amorphous In-Ga-Zn-O (In:Ga:Zn = 4:1:1), In atom (neighbours O at 2.08, 2.11, 2.11 and 2.24 Å; nearest metal Ga at 2.66 Å; 3.11 Å from the defect) at an O vacancy holding one H (charge 0; as H on metal; the missing O was bonded to 3 In; nearest metals In at 1.9 Å, In at 2.3 Å, In at 2.8 Å, In at 3.1 Å and Ga at 3.1 Å); LAK on r2SCAN geometries (remark: not checked against measurements; a learned potential made the glass; the structure isn't a minimum in HSE06; the isotropic part lacks core polarization; this form is never the stable one in HSE06); isotropic ¹¹⁵In hyperfine coupling: 1992 MHz; principal ¹¹⁵In hyperfine value (smallest in size): 1922 MHz; principal ¹¹⁵In hyperfine value (middle in size): 1924 MHz; principal ¹¹⁵In hyperfine value (largest in size): 2130 MHz
low-density amorphous structure of InGaZnO$_{4}$ at 4.75 grams per cubic centimetre, In atom (neighbours O at 2.07, 2.10, 2.11, 2.23, 2.41 and 2.54 Å; nearest metal In at 3.13 Å; 5.54 Å from the defect) at an O vacancy holding one H (charge 0; as H on metal; the missing O was bonded to 3 In; nearest metals In at 2.3 Å, In at 2.3 Å, In at 3.0 Å, Zn at 3.2 Å and Ga at 3.2 Å); HSE06 on r2SCAN geometries (remark: not checked against measurements; a learned potential made the glass; this method's Ga and In couplings were 30 to 70% too small in two measured radicals; the isotropic part lacks core polarization; this form is never the stable one in HSE06); isotropic ¹¹⁵In hyperfine coupling: 74.8 MHz; principal ¹¹⁵In hyperfine value (smallest in size): 73.8 MHz; principal ¹¹⁵In hyperfine value (middle in size): 74.7 MHz; principal ¹¹⁵In hyperfine value (largest in size): 75.9 MHz